near-interface Si dangling bond with two O and one Si back-bonds at SiO$_{2}$ on Si(110), 1.4 Å into the amorphous SiO2 from interface 1, total charge 0, reaction: Si-H + HF → Si-F + H2 / r²SCAN (remark: one path at one site in one model; not checked against measurements) / forward barrier 1.45 eV
regular Si-O bond near the interface of Al2O3 on Si(001), 0.0 Å into the Si from interface 1, the upper (001) face of Si against Al2O3, total charge 0, reaction: Si-O + H2O → Si-OH + H-O / HSE (remark: one path at one site in one model; the bonds that change differ from those named; not checked against measurements) / forward barrier 2.15 eV / reverse barrier 0.94 eV / reaction energy (final less initial state) 1.21 eV
trivalent Si center back-bonded to two Si atoms and one O atom near the interface of Si(001)/SiO$_{2}$/HfO$_{2}$, 0.6 Å into the Si from interface 1, the upper (001) face of Si against SiO2, total charge 0, reaction: Si• + H2O → Si-OH + H / HSE (remark: one path at one site in one model; the molecule starts bonded to another atom; the released atom ends up bonded, not free; an end point may not be fully relaxed; not checked against measurements) / forward barrier 2.09 eV
an O vacancy near the interface of amorphous SiO2 on amorphous InGaZnO4, 0.7 Å into the amorphous InGaZnO4 from interface 2, total charge +2, reaction: H in the O vacancy + H on a nearby anion → the vacancy + H2 / r²SCAN (remark: one path at one site in one model; may include a change elsewhere in the stack; not checked against measurements) / forward barrier 1.60 eV / reverse barrier 0.57 eV / reaction energy (final less initial state) 1.04 eV
(001) silicon with a Si$_{4}$O$_{5}$N$_{2}$ overlayer, Si dangling bond (backed by three Si, a model of the Pb1 centre) near the interface, 1.0 Å into the Si from interface 2, total charge +1, reaction: Si-H + H in a bond of the channel → bare Si + H2 / r²SCAN (remark: one path at one site in one model; the H2 is bound to the site; the reactants have a lower arrangement; the same calculation in HSE06 missed its lab check) / forward barrier 0.55 eV / reaction energy (final less initial state) 0.12 eV
C dangling bond (backed by three Si, a C adatom over a second-layer C) near the interface of SiO2 on the polar faces of 4H-SiC, 0.5 Å into the amorphous SiO2 from interface 1, the Si face, (0001), of 4H-SiC against SiO2, total charge 0, reaction: C• + H2 → C-H + H / HISS (remark: one path at one site in one model; the released atom ends up bonded, not free; the same calculation in HSE06 missed its lab check) / forward barrier 0.64 eV / reverse barrier 3.03 eV / reaction energy (final less initial state) -2.39 eV
near-interface V_N, Si$_{3}$N$_{4}$ on the polar faces of GaN, 6.0 Å into the GaN from interface 2, the N face, (000-1), of GaN against Si3N4, total charge +1, reaction: the N vacancy + H2 → 2 H on its cations / HISS (remark: one path at one site in one model; the H2 is bound to the site; the start is hardly a minimum; not checked against measurements) / forward barrier 0.04 eV / reaction energy (final less initial state) -2.04 eV
a-HfO$_{2}$/a-InGaZn$_{4}$O$_{7}$ interface with a nearby oxygen vacancy, 1.0 Å into the amorphous HfO2 from interface 1, total charge +2, reaction: H in the O vacancy + H on a nearby anion → the vacancy + H2 / r²SCAN (remark: one path at one site in one model; not checked against measurements) / forward barrier 0.31 eV / reverse barrier 0.13 eV / reaction energy (final less initial state) 0.19 eV
an O vacancy near the interface of amorphous HfO2 on amorphous InGaZnO4, 2.0 Å into the amorphous InGaZnO4 from interface 2, total charge +2, reaction: H in the O vacancy + H on a nearby anion → the vacancy + H2 / HISS (remark: one path at one site in one model; an end point may not be fully relaxed; may include a change elsewhere in the stack; a higher saddle may be missing; the path dips below its start; not checked against measurements) / forward barrier 1.11 eV
regular Si-Si bond near the SiO$_{2}$/Si$_{0.75}$Ge$_{0.25}$(001) interface with Si$_{0.75}$Ge$_{0.25}$ strained to Si, 1.6 Å into the Si0.75Ge0.25 from interface 1, total charge 0, reaction: among the atoms of Si-Si + H2O, a step that breaks Si-Si and O-H and forms Si-O, Si-H and Si-O / HISS (remark: one path at one site in one model; a more direct path may be much lower; not checked against measurements) / forward barrier 2.68 eV / reverse barrier 2.36 eV
a regular O atom near the interface of amorphous Al2O3 on amorphous InGa3Zn2O8, 1.1 Å into the amorphous InGa3Zn2O8 from interface 1, total charge +1, reaction: O-H → H on another O, sought towards the channel's middle / HISS (remark: one path at one site in one model; not checked against measurements) / forward barrier 0.12 eV / reverse barrier 0.06 eV / reaction energy (final less initial state) 0.06 eV
normal O site near the interface of an amorphous Al$_{2}$O$_{3}$ film on amorphous InGaZnO$_{4}$, 0.4 Å into the amorphous Al2O3 from interface 2, total charge +1, reaction: O-H → H on another O, sought towards the channel's middle / r²SCAN (remark: one path at one site in one model; the start is hardly a minimum; not checked against measurements) / forward barrier 0.01 eV / reaction energy (final less initial state) -0.88 eV
normally coordinated O atom near the a-Al$_{2}$O$_{3}$/bixbyite In$_{2}$O$_{3}$(001) interface, 5.2 Å into the amorphous Al2O3 from interface 1, total charge +1, reaction: among the atoms of O-H, a step that breaks Al-O, Al-O and O-H and forms In-O, Al-O, Al-O, Al-O and O-H / r²SCAN (remark: one path at one site in one model; a more direct path may be much lower; not checked against measurements) / forward barrier 1.23 eV / reverse barrier 1.73 eV
Si dangling bond with three Si back-bonds in the near-interface region of Si(001) covered by Si$_{2}$N$_{2}$O, 1.0 Å into the Si from interface 2, total charge 0, reaction: Si-H + H2O → Si-OH + H2 / HISS (remark: one path at one site in one model; not checked against measurements) / forward barrier 1.46 eV / reverse barrier 1.39 eV / reaction energy (final less initial state) 0.07 eV
an O vacancy near the interface of amorphous HfO2 on amorphous In3GaZn2O8, 0.5 Å into the amorphous In3GaZn2O8 from interface 1, total charge 0, reaction: the O vacancy + H2 → 2 H on its cations / HISS (remark: one path at one site in one model; not checked against measurements) / forward barrier 1.06 eV / reverse barrier 1.22 eV / reaction energy (final less initial state) -0.16 eV
ordinary bond between two As atoms in the near-interface region of Al$_{2}$O$_{3}$ on (001)-oriented, As-terminated In$_{0.5}$Ga$_{0.5}$As, 1.2 Å into the In0.5Ga0.5As from interface 2, the lower As-terminated (001) face of In0.5Ga0.5As against Al2O3, total charge 0, reaction: As-As + H2 → As-H + H-As / RPBE (remark: one path at one site in one model; a higher saddle may be missing; more than one step, with one saddle converged; not checked against measurements) / forward barrier 1.20 eV / reverse barrier 0.99 eV
O vacancy near the interface between monoclinic HfO$_{2}$(001) and amorphous SiO$_{2}$, HfO$_{2}$ on top, 1.5 Å into the monoclinic HfO2 from interface 1, total charge 0, reaction: the O vacancy + H2 → 2 H on its cations / HISS (remark: one path at one site in one model; the H2 is bound to the site; the start is hardly a minimum; not checked against measurements) / forward barrier 0.02 eV / reaction energy (final less initial state) -1.48 eV
a regular Ga-O bond near the interface of amorphous HfO2 on amorphous InGa3Zn2O8, 2.2 Å into the amorphous InGa3Zn2O8 from interface 1, total charge 0, reaction: Ga-O + NH3 → Ga-NH2 + H-O / RPBE (remark: one path at one site in one model; more than one step, with one saddle converged; no saddle lies above both ends; not checked against measurements) / forward barrier 0.91 eV
regular O atom near the interface of amorphous SiO2 on β-Ga2O3(-201), 0.4 Å into the amorphous SiO2 from interface 2, total charge +1, reaction: O-H → H on another O, sought towards the channel's middle / r²SCAN (remark: one path at one site in one model; not checked against measurements) / forward barrier 0.62 eV / reverse barrier 0.19 eV / reaction energy (final less initial state) 0.43 eV
Si DB (back bonds: 2 Ge, 1 O) near the HfO$_{2}$/SiO$_{2}$/Si$_{0.75}$Ge$_{0.25}$(001) interface (Si$_{0.75}$Ge$_{0.25}$ pseudomorphic to Si), 0.4 Å into the Si0.75Ge0.25 from interface 4, the lower (001) face of Si0.75Ge0.25 against SiO2, total charge 0, reaction: among the atoms of Si-Cl + H2O, a step that breaks Si-Cl and forms Si-O, Hf-Cl and Cl-H / RPBE (remark: one path at one site in one model; a more direct path may be much lower; the reactants have a lower arrangement; not checked against measurements) / forward barrier 0.15 eV
near-interface Si dangling bond with three N back-bonds at Si$_{3}$N$_{4}$ on both polar faces of Al$_{0.25}$Ga$_{0.75}$N, 1.0 Å into the amorphous Si3N4 from interface 2, the N face, (000-1), of Al0.25Ga0.75N against Si3N4, total charge 0, reaction: among the atoms of Si• + HCl, a step that breaks N-Si and Si-H and forms N-H and Si-Cl / HISS (remark: one path at one site in one model; a more direct path may be much lower; the dangling bond's spin starts on another atom; not checked against measurements) / forward barrier 1.11 eV
oxygen vacancy near the Al$_{2}$O$_{3}$/GaN(0001) interface, 1.1 Å into the amorphous Al2O3 from interface 2, the N face, (000-1), of GaN against Al2O3, total charge 0, reaction: among the atoms of the O vacancy + H2, a step that breaks O-Al, Al-O, Al-Al, Al-H and O-H and forms Al-O, Al-H, Al-H, Al-O, Al-H, Al-O and Al-H / r²SCAN (remark: one path at one site in one model; a more direct path may be much lower; the start differs between HSE06 and r2SCAN; not checked against measurements) / forward barrier 0.32 eV
Ge dangling bond back-bonded to two Ge and one O near the GeO$_{2}$/Ge(001) interface, 0.9 Å into the Ge from interface 1, total charge 0, reaction: Ge• + H2O → Ge-OH + H / HISS (remark: one path at one site in one model; the released atom ends up bonded, not free; an end point may not be fully relaxed; more than one step, with one saddle converged; the path dips below its start; not checked against measurements) / forward barrier 1.81 eV
non-defect Al-O bond near the interface of a-In$_{3}$GaZn$_{2}$O$_{8}$ covered by a-Al$_{2}$O$_{3}$, 2.8 Å into the amorphous Al2O3 from interface 2, total charge 0, reaction: Al-O + H2 → Al-H + H-O / r²SCAN (remark: one path at one site in one model; not checked against measurements) / forward barrier 0.59 eV